| crystal | space group | case | method | result |
|---|---|---|---|---|
| Ag4Cu | - | film with its surfaces parallel to the (0001) planes, about 11 Å thick ({111} on the underlying cubic axes), with Au for the outermost Ag | PBEsol | nearest-neighbor distance averaged over all atoms 2.721 angstrom; thickness d from the bottommost to the topmost atom 8.988 angstrom; d_NN between a substituted site and the rest of the film 2.902 angstrom |
| NiAu6Cu5 (001) surface | Immm | 17.9 Å film | r²SCAN | nearest-neighbor distance averaged over all atoms 2.649 angstrom; film thickness measured between the outermost atomic centers 16.17 angstrom; separation of the closest pair of atoms 2.606 angstrom |
| SrCuNiP2 | I-4m2 | (100) surface, 10.0 Å film | r²SCAN | nearest-neighbor distance averaged over all atoms 2.423 angstrom; film thickness measured between the outermost atomic centers 8.361 angstrom; separation of the closest pair of atoms 2.203 angstrom |
| PbCuF4 (010) surface | C2/m | 8.6 Å film | PBEsol | nearest-neighbor distance averaged over all atoms 1.981 angstrom; film thickness measured between the outermost atomic centers 7.958 angstrom; separation of the closest pair of atoms 1.861 angstrom |
| Ti2Co (101) surface | I4/mmm | 11.3 Å film | PBEsol | nearest-neighbor distance averaged over all atoms 2.446 angstrom; film thickness measured between the outermost atomic centers 10.23 angstrom; separation of the closest pair of atoms 2.303 angstrom |
| Sc6AsS5 (010) surface | C2/m | 16.5 Å film | r²SCAN | nearest-neighbor distance averaged over all atoms 2.569 angstrom; film thickness measured between the outermost atomic centers 15.01 angstrom; separation of the closest pair of atoms 2.450 angstrom |
| GaAl3N2P2 | Cm | (010) surface, 5.2 Å film | r²SCAN | nearest-neighbor distance averaged over all atoms 1.969 angstrom; film thickness measured between the outermost atomic centers 4.333 angstrom; separation of the closest pair of atoms 1.798 angstrom |
| UNI | P4/nmm | sheet, 1 layer | rVV10 | nearest-neighbor distance averaged over all atoms 2.671 angstrom; thickness d from the bottommost to the topmost atom 6.350 angstrom; cell length a 3.942 angstrom |
| Sr2MgAu | - | film with its surfaces parallel to the (110) planes, about 8 Å thick (on the ordered crystal's own axes), with Cu for the outermost Au | PBEsol | nearest-neighbor distance averaged over all atoms 3.220 angstrom; thickness d from the bottommost to the topmost atom 5.419 angstrom; d_NN between a substituted site and the rest of the film 3.022 angstrom |
| Mg2C3 (magnesium sesquicarbide) | Pnnm | (001) surface plane, 7.4 Å film | HSE06 | nearest-neighbor distance averaged over all atoms 1.646 angstrom; film thickness measured between the outermost atomic centers 5.571 angstrom; separation of the closest pair of atoms 1.317 angstrom |
| L12 PuPd3 (111) surface | Pm-3m | 7.0 Å film | PBEsol | nearest-neighbor distance averaged over all atoms 2.807 angstrom; film thickness measured between the outermost atomic centers 4.765 angstrom; separation of the closest pair of atoms 2.794 angstrom |
| Nb2RuSi2 (100) surface | P4/mbm | 6.1 Å film | r²SCAN | nearest-neighbor distance averaged over all atoms 2.483 angstrom; film thickness measured between the outermost atomic centers 5.127 angstrom; separation of the closest pair of atoms 2.327 angstrom |
| MgZn2F6 (10-10) surface | P-31m | 8.8 Å film | HSE06 | nearest-neighbor distance averaged over all atoms 1.966 angstrom; film thickness measured between the outermost atomic centers 7.498 angstrom; separation of the closest pair of atoms 1.886 angstrom |
| Ti4AlSb | C2/m | (110) surface, 10.2 Å film | r²SCAN | nearest-neighbor distance averaged over all atoms 2.730 angstrom; film thickness measured between the outermost atomic centers 8.766 angstrom; separation of the closest pair of atoms 2.638 angstrom |
| Sr2ZnPAs (110) surface | Cmc2_1 | 16.3 Å film | HSE06 | nearest-neighbor distance averaged over all atoms 2.660 angstrom; film thickness measured between the outermost atomic centers 16.26 angstrom; separation of the closest pair of atoms 2.354 angstrom |
| Sc2FePt (110) surface | P4/mmm | 11.2 Å film | r²SCAN | nearest-neighbor distance averaged over all atoms 2.669 angstrom; film thickness measured between the outermost atomic centers 9.610 angstrom; separation of the closest pair of atoms 2.591 angstrom |